Simulation summary

1. ordered Sr0.75Ca0.25CdBr4, 2D sheet: MACE-MPA-0 (machine-learned potential) mixing energy relative to isostructural CaCdBr4 and SrCdBr4 sheets 1.171 meV atom⁻¹